DFT results

When trigonal C7Ge4Si [P3m1, no. 156] is calculated with HSEsol+SOC, the N(E) within ~0.4 eV of EF is 0.086 states/eV per atom.
When wurtz-stannite CdCu2SiSe4 (uniaxially strained by +1% along [100]) is calculated with DD-PBE0, the calculated lowest direct bandgap is 1.292 eV.
When trigonal Zr2N [P-3m1, no. 164] is calculated with PBEsol, the basal-plane ρλ is 9.871 10⁻¹⁶ Ω m², the ρλ along the c-axis is 8.115 10⁻¹⁶ Ω m² and the relative energy E_rel (reference: P42/mnm structure) is 58.69 meV per atom.
We ran PBEsol on tetragonal Ta2ZnO6 [P42/mnm, no. 136] and found that its calculated energy gap is 2.87 eV. Experiment gives Ta2ZnO6 (Pbcn) a band gap of 4.36 eV.